DFT results

[transition-state theory on rev-vdW-DF2//r2SCAN+rVV10] amorphous HfO2 surface with an OH density of 6.7 nm⁻², reaction OH* + PhSH → SPh* + H2O (PhSH = benzenethiol), in-plane cell area 1.19 nm², pressure of the gas 10 Pa (remark: this method missed its lab check on sticking probabilities; an approximate top, which may be no true saddle; one patch of a glass that a learned potential made; with estimated vibrations): log10 of the forward rate constant from the adsorbed state (s⁻¹) at 250 °C = 11.8
[RPBE//r2SCAN+rVV10] hexagonal La2O3(0001) with no adsorbed species, reaction La(acac)3* + 3 H* (on O) → La vacancy holding 3 H + La(acac)3(g) at a top La atom (originally bonded to 6 O), cell area 1.20 nm² (remark: not checked against measurements; a state may be metastable; crowded by its periodic images): energy to desorb the etch product = -1.04 eV